Calculated properties

Mo1 P2 Se2 in P6_3/mmc | r2SCAN+D4 | enthalpy of formation -0.4 eV atom⁻¹
InBO2 in P21 | r2SCAN+rVV10 | enthalpy of formation -1.9 eV atom⁻¹